First-principles data

[PBEsol] Cu2ZnSnS4 (I-4), +3% uniaxial strain along [001], other dimensions held: strain-induced change in total energy = 5.593 meV/atom, uniaxial stress (tension positive) = 3.030 GPa
[PET-OMAD-S (machine-learned potential)] GeSi7 (P3m1, no. 156), -1.5% biaxial strain in the (10-10) plane, other dimensions held: strain-induced change in total energy = 6.018 meV/atom, ⟨σ∥⟩ (tension positive) = -3.287 GPa
[PBEsol] Rb2PdS2 (Immm, no. 71), +1% uniaxial strain along [100], other dimensions held: strain-induced change in total energy = 0.825 meV/atom, uniaxial stress (tension positive) = 1.028 GPa
[EAM (force field)] Fe2PtPd (P4/mmm, no. 123), +2.4% biaxial strain in the (001) plane: strain-induced change in total energy = 2.868 meV/atom, ⟨σ∥⟩ (tension positive) = 0.682 GPa
[GFN1-xTB (tight binding)] W2Mo2S7Se (P3m1, no. 156), +1.5% biaxial strain in the (0001) plane, other dimensions held (remark: doubtful: it relaxed to a cell whose proportions differ from the given one's by over 8%): strain-induced change in total energy = 5.120 meV/atom, ⟨σ∥⟩ (tension positive) = 3.020 GPa
[PET-OMat-S (machine-learned potential)] MgZnO2 (P-4m2), +2% biaxial strain in the (001) plane: strain-induced change in total energy = 3.338 meV/atom, ⟨σ∥⟩ (tension positive) = 2.173 GPa
[PBEsol] Mg3ZnSeTe3 (Cm, no. 8), -0.75% biaxial strain in the (100) plane: strain-induced change in total energy = 0.781 meV/atom, ⟨σ∥⟩ (tension positive) = -0.558 GPa
[GFN1-xTB (tight binding)] Al4P2AsSb (Amm2), +1.5% biaxial strain in the (001) plane: strain-induced change in total energy = 2.615 meV/atom, ⟨σ∥⟩ (tension positive) = 1.244 GPa
[r2SCAN+D3(BJ)] Sn2PtS3Se3 (P3m1, no. 156), +1.2% uniaxial strain along [0001]: strain-induced change in total energy = 0.248 meV/atom, uniaxial stress (tension positive) = 0.284 GPa
[GFN1-xTB (tight binding)] brookite (titanium dioxide), +0.8% uniaxial strain along [001]: strain-induced change in total energy = 0.368 meV/atom, uniaxial stress (tension positive) = 1.524 GPa
[EAM (force field)] Pt3CuAl2 (P3m1), +1.2% biaxial strain in the (0001) plane (remark: doubtful: it relaxed to a cell whose proportions differ from the given one's by over 8%): strain-induced change in total energy = 3.844 meV/atom, ⟨σ∥⟩ (tension positive) = 3.470 GPa
[r2SCAN+D3(BJ)-ATM] Sr6S5Se (C2/m, no. 12), +2.25% biaxial strain in the (001) plane: strain-induced change in total energy = 8.062 meV/atom, ⟨σ∥⟩ (tension positive) = 2.018 GPa
[r2SCAN] In4AlP4As (Imm2, no. 44), +3% biaxial strain in the (010) plane, other dimensions held: strain-induced change in total energy = 22.11 meV/atom, ⟨σ∥⟩ (tension positive) = 4.406 GPa
[PET-OMAD-S+D3(BJ) (machine-learned potential)] tetragonal scheelite BiVO4 (I41/a), +3% biaxial strain in the (110) plane, other dimensions held: strain-induced change in total energy = 19.66 meV/atom, ⟨σ∥⟩ (tension positive) = 7.679 GPa
[PBEsol] GaAlN2 (R-3m, no. 166), +1.5% shear strain between [0001] and [1-100]: strain-induced change in total energy = 0.918 meV/atom, shear stress = 2.217 GPa
[r2SCAN] Heusler MnFe2Si, +1.6% biaxial strain in the (110) plane (remark: doubtful): strain-induced change in total energy = 36.54 meV/atom, ⟨σ∥⟩ (tension positive) = 1.943 GPa
[r2SCAN] CdSiPBi (I212121, no. 24), +2.4% uniaxial strain along [010], other dimensions held: strain-induced change in total energy = 3.876 meV/atom, uniaxial stress (tension positive) = 1.914 GPa
[PBEsol] B2NP (Pmn21, no. 31), -1.5% uniaxial strain along [010]: strain-induced change in total energy = 3.558 meV/atom, uniaxial stress (tension positive) = -8.749 GPa
[PBEsol] K2SeS (P63mc), +4.5% biaxial strain in the (0001) plane: strain-induced change in total energy = 17.03 meV/atom, ⟨σ∥⟩ (tension positive) = 1.825 GPa
[PBEsol] PdP2 (palladium diphosphide) (C2/c, no. 15), -0.8% uniaxial strain along [001]: strain-induced change in total energy = 1.002 meV/atom, uniaxial stress (tension positive) = -2.422 GPa
[PET-OMAD-S (machine-learned potential)] Lu10CuAu (I4/mmm), -1.2% uniaxial strain along [001]: strain-induced change in total energy = 0.436 meV/atom, uniaxial stress (tension positive) = -0.450 GPa
[SCAN+rVV10] Pb2CdSnSe4 (R3m), +1.6% uniaxial strain along [0001], other dimensions held: strain-induced change in total energy = 0.936 meV/atom, uniaxial stress (tension positive) = 0.685 GPa
[PET-OMAD-S (machine-learned potential)] GeSi3 (R3m, no. 160), -0.8% biaxial strain in the (0001) plane: strain-induced change in total energy = 1.512 meV/atom, ⟨σ∥⟩ (tension positive) = -1.492 GPa
[PBEsol] BeCu2BrCl3 (Cm, no. 8), -2.4% biaxial strain in the (010) plane: strain-induced change in total energy = 4.046 meV/atom, ⟨σ∥⟩ (tension positive) = -1.349 GPa